Simulation summary

RbLiH2Br2Cl2 (C2, #5), C2 chemical order, 22% hetero-pairs / HSE / relative energy taking the C2 atomic ordering with 67% unlike-species pairs as zero: 14.51 meV per atom